Computed values

SnTl<sub>3</sub>Na<sub>3</sub>Cl<sub>8</sub> (space group R-3m) / r2SCAN+rVV10 / mean net atomic charge of Na from Bader analysis 0.88 e / mean net atomic charge of Tl from Bader analysis 0.73 e / mean net atomic charge of Sn from Bader analysis 1.31 e / mean net atomic charge of Cl from Bader analysis -0.77 e